First-principles data

| compound | space group | method | result |
|---|---|---|---|
| LiAlF4 | P21/c | hybrid DFT (HSE06) | computed minimum vertical gap between the valence and conduction bands 10.20 eV; computed band gap with SOC 10.20 eV |
| KSr2AcS4 | P2/m | r2SCAN+rVV10 shifted to the HSE06 gap | computed onset–gap separation (E_onset − E_gap) 0.81 eV; photon energy at which the direct absorption coefficient reaches 10 μm⁻¹ 3.84 eV; direct absorption coefficient at 589 nm 0.00 per μm; η_max of an ideal 0.5 μm thick solar cell (direct transitions only) 2.9 % |
| Ti5Pd4Cu | Pmmm, No. 47 | DFT (r2SCAN) | magnetization M 0.00 μ_B/atom |
| KScP2O7 | P21/c, No. 14 | DFT (r2SCAN) | electron band mass 24.00 m_0 |
| CaMgSnF6 | P312, No. 149 | hybrid DFT (HSE06) | computed minimum vertical gap between the valence and conduction bands 5.40 eV; computed band gap with SOC 5.30 eV; computed direct band gap with SOC 5.35 eV |
| C14H12ClNO | Pc, No. 7 | r2SCAN+rVV10 | B/G 1.83; longitudinal wave velocity 3.83 km/s; transverse wave speed cT 2.15 km/s; vm 2.40 km/s; Debye temperature 336 K; lower limit of lattice thermal conductivity 1.0 W/m-K |
| Sr2ZrTiO6 | I4/m, No. 87 | DFT (r2SCAN) | principal EFG component Vzz at the Sr site -4.63 ×10²¹ V/m²; η of the EFG at Sr 0.00; magnitude of the Sr quadrupole coupling constant 34.2 MHz; highest-frequency Sr NQR line 5.69 MHz; principal EFG component Vzz at the Zr site 0.30 ×10²¹ V/m²; η of the EFG at Zr 0.00 |
| Co2GeTa4Se12 | C2/m, No. 12 | r2SCAN+rVV10 | selenium 4p occupation number per atom 4.3; mean energy of the filled selenium 4p states measured from the Fermi level -3.38 eV |
| La5PtAu2 | Pbam, No. 55 | DFT (r2SCAN) | E_form -0.77 eV atom⁻¹ |
| Co5FeS8 | F-43m, No. 216 | DFT (r2SCAN) | VBM offset between the two spin channels 0.44 eV; energy separation between the spin-up and spin-down conduction band minima 0.03 eV |
| BaAu2InSn | I-4m2, No. 119 | DFT (r2SCAN) | bulk modulus B0 63 GPa |
| Pd3ZnAl2 | P4/mmm | DFT (r2SCAN) | absorption cross section per particle volume (C_abs/V) for a small sphere immersed in water, 400 to 700 nm 39 μm²/μm³; absorption cross section per particle volume (C_abs/V) for a small sphere immersed in water, 700 to 1350 nm 1.4 μm²/μm³ |
| NaLaBr4 | P2/c | r2SCAN+rVV10 | hole effective mass at 21° from the normal to the bc plane 1.6 m_0; hole effective mass mh* at 21° from [001] 9.2 m_0 |
| Au6Zn2In | C2/m, No. 12 | DFT (r2SCAN) | cell volume per atom 19.1 Å^3/atom |
| Zr3Pd4Bi4 | I-42m, No. 121 | DFT (r2SCAN) | energy above hull (E_hull) 0.0 meV atom⁻¹; cohesive energy 4.47 eV atom⁻¹; density ρ 9.54 g/cm³; ΔEf with SOC -0.555 eV atom⁻¹ |
| LiMgCl3 | C2/m | r2SCAN shifted to the HSE06 gap | refractive index in the long-wavelength limit 1.70; ion-clamped dielectric constant 2.88; refractive index n (λ = 589 nm) 1.72; birefringence in the long-wavelength limit 0.005; birefringence value (Δn) at λ = 589 nm 0.006; Abbe number 51 |